First-principles data

Crystal; Space group; Case; Method; Remark; Result
CoIn2; Fddd; (100) surface, 3.9 Å film; HISS; -; "density of states within about 0.2 eV of the Fermi energy 0.296 states/eV per atom; largest local magnetic moment (spin contribution) 1.905 Bohr magnetons"
ordered Sn0.1875Ge0.1875Si0.625; Cm; Sn_i^{×}, 32-atom cell; PBEsol; -; density of states within about 0.4 eV of the Fermi energy 0.145 states/eV per atom
CsNaSe; P4/nmm; Hg_Na, 1 in 8; r²SCAN+D3(BJ)-ATM; -; "computed max. energy gap near EF 1.347 eV; computed energy gap between occupied and unoccupied states 0.000 eV"
In2AlGaP2As2; P2; -; PET-OMAD-S (machine-learned potential); -; bulk modulus B 65 GPa
La2MoO5; I4/m; Nb_Mo, 1 in 4; TASK; doubtful: the run may have ended in a false, metastable or unconverged electronic or spin state; "total magnetic moment per cell 2.995 Bohr magnetons; largest local magnetic moment (spin contribution) 0.623 Bohr magnetons"
RbCaCl3; R3c; -; r2SCAN; -; average volume per atom 30.4 Å³ per atom
Ga3Al2P4As; Cm; -; B3LYP; -; computed band gap 2.43 eV
HfTi3P5; Cm; -; PBEsol; -; average volume per atom 16.8 Å³ per atom
MnPt2Ni9; -; film, in (0001) orientation,, about 12 Å thick ({111} on the underlying cubic axes), with Pd for the outermost Ni; HSE06; -; computed band gap 0.00 eV
In4Sn5; C2/m; (010)-oriented surface, 9.6 Å film; r2SCAN; doubtful; density of states within about 0.2 eV of the Fermi energy 0.388 states/eV per atom
ZrAuGa2; P4/mmm; V_Ga^{×}, 32-atom cell, from the pure elements; r2SCAN; -; E_f 1.47 eV
D019 Ti3Sn; -; Ag_Sn, 25% Ag; PBEsol; doubtful: the average over energy may be far from the value at the Fermi level itself, and can even change the other way; density of states within about 0.4 eV of the Fermi energy 1.217 states/eV per atom
ZrTaC; -; (110) film, about 9 Å thick (on the ordered crystal's own axes), with Si for the outermost C; HSE06; -; workfunction 3.79 eV
AgRhAl4Cu4; P4/m; -; LDA; -; average volume per atom 12.8 Å³ per atom
CsPbBiCl6; P312; (11-20)-oriented surface, 14.6 Å film; PBEsol; -; ionization energy 6.78 eV
YHf4Ru5; P4/mmm; -; HSE03; -; computed band gap 0.00 eV